{"compound": "[Cd(C5H7O2)(H2O)5]+ in water", "system": "pentagonal bipyramidal, singlet, ligand bound by 2 carbonyl O; ligand, in any protonation state: acetylacetonate", "method": "B3LYP-D4/C-PCM with no outer waters", "O-H bond length of the most positive H [Å]": 0.971, "zero-point energy [kJ/mol]": 606.9, "coordination number of Cd": 7}